PBEsol on rescaled r2SCAN geometries run on OsSi (Pm-3m), free-standing 1.91 nm thick (100) film, 13 atomic layers, both faces Si-terminated, 300 K, current along [010] (remark: not checked against measurements; functionals differ widely on its moments) finished: width-normalized ballistic conductance = 16.6 G₀/nm, Sharvin conductance per unit cross section GSh/A = 0.673 ×10¹⁵ S/m², conductance per unit cross section relative to bulk in the ballistic limit = 1.51, ratio of electrical conductivity to that of the bulk for a common constant relaxation time = 0.794
RPBE//rev-vdW-DF2 run on reaction Ru(Me-amd)* → Ru* + Me-amd* on Al/Ru-terminated RuAl(110), Me-amd: N,N'-dimethylacetamidinate finished: reaction barrier measured from the adsorbed reactant = 1.16 eV
PBE0-D3(BJ)//ωB97X-D3(BJ) run on oxidative addition (OA) of gaseous HBr to gaseous Rh(acac)(CO) giving gaseous RhH(acac)Br(CO), acac: acetylacetonate (remark: the same calculation in ωB97M-V missed its lab check on transition metals' reaction enthalpies) finished: heat of reaction ΔH at 298 K = -144.0 kJ/mol
HSE06 run on BN (F4̄3m), C-for-N substitution (CN), total magnetization (μB): 1 for q = 0, 0 for q = -1 finished: ΔQ (0/-1) = 0.60 amu^½ Å, largest single-atom relaxation between charge states 0 and -1 = 0.10 Å
HSE06 ΔSCF on r2SCAN+rVV10 geometries run on fluorinated bixbyite In₂O₃(111) at a bridging F coverage of 3.4 nm⁻², F atom (in C5HF6O2; bonded to C; one of 6 alike) of reacted hexafluoroacetylacetone (enol) (split into C5HF6O2 (on In) and H (on O)), areal coverage of 0.56 per square nanometer (remark: not checked against measurements; other products may be lower) finished: F 1s binding energy shift with respect to F bonded to C in Hhfac vapor, average of 6 like atoms = -0.90 eV
rev-vdW-DF2 on r2SCAN+rVV10 geometries run on non-crystalline SiOCN with 11 atom % H (represented by Si₄₀O₄₀N₁₈C₁₀H₁₄), reaction Si-C + HCl → Si-Cl + H-C of one molecule with one Si-C bond, minimum from a search over such bonds (remark: barely checked against measurements; the glass is a bond-switching model; probably about 0.2 eV too low, to judge by coupled cluster on molecules; includes a lasting rearrangement of the glass; a higher saddle may lie on the way) finished: transition state energy ETS (referenced to the free gas and pristine glass) = 1.12 eV
ωB97M-V/SMD//B3LYP-D4 with no outer waters run on monoanion [Cu(H₂PO₄)₂(H₂O)]⁻ in water solution, trigonal planar, singlet, ligand bound by 2 phosphoryl O, protonated at phosphoryl O ×4; ligand, in any protonation state: phosphate finished: IAO charge on Cu = 0.74 e, IAO ligand charge q(H₂PO₄), mean per ligand = -0.90 e, aqua ligand charge (IAO) = 0.06 e, intrinsic atomic orbital (IAO) charge of the most positive hydrogen = 0.435 e
RPBE//rev-vdW-DF2 run on the reaction NO* → N* + O* on Pt(111) finished: reaction barrier measured from the adsorbed reactant = 2.31 eV